HfZrO4 in P21, interstitial W, an ordered alloy
functional: r²SCAN
remark: this charge state isn't settled
distance from the W atom to its nearest neighbour, O (charge +6): 1.82 Å
distance from the W atom to its nearest neighbour, O (charge +5): 1.86 Å
distance from the W atom to its nearest neighbour, O (charge +4): 1.94 Å
distance from the W atom to its nearest neighbour, O (charge +2): 2.04 Å
distance from the W atom to its nearest neighbour, O (charge +1): 2.09 Å
distance from the W atom to its nearest neighbour, O (charge 0): 2.09 Å